| formula | space group | method | remark | result |
|---|---|---|---|---|
| ruthenium diselenide (RuSe2) | C2/m | r2SCAN+rVV10 | - | occupation n_4d per Ru atom 6.9; barycentre of the filled part of the Ru 4d band referenced to the valence band edge E_v -3.06 eV; occupation n_4p per Se atom 4.2; barycentre of the filled part of the Se 4p band referenced to the valence band edge E_v -3.77 eV |
| ClF | P21/c | r2SCAN+rVV10 shifted to the HSE06 gap | - | RI at 589 nm (along c) 1.49; b-axis refractive index at 589 nm 2.00; refractive index along a* (λ = 589 nm) 2.13 |
| VFe2Pd | P4/mmm | r2SCAN meta-GGA | - | mean atomic volume 13.1 Å^3/atom |
| FeSn2F6 | P21/c | r2SCAN+U | - | Fe spin moment magnitude (with SOC) 3.47 μB |
| CsAcZnO3 | P21/m | r2SCAN meta-GGA | - | E_hull 51 meV atom⁻¹; atomization energy per atom 4.69 eV/atom; crystal density 5.93 g/cc; ΔE_f with SOC -2.320 eV/atom |
| Ca6Pd2Si | P-62m | r2SCAN meta-GGA | metallic, and in good metals electrons carry most of the heat | B/G 2.62; longitudinal speed of sound 4.33 km/s; shear-wave speed c_s 2.18 km/s; average sound velocity 2.44 km/s; Debye temperature 241 K; minimum lattice contribution to the thermal conductivity 0.53 W/mK |
| LaAuO3 | Pbcm | r2SCAN meta-GGA | - | average La Bader charge 2.20 e; average Au Bader charge 1.11 e; average O Bader charge -1.10 e |
| TlYGeBr6 | P312 | r2SCAN+rVV10 | - | effective hole mass parallel to the ab plane 1.4 m0; hole eff. mass (c direction) 2.1 m0 |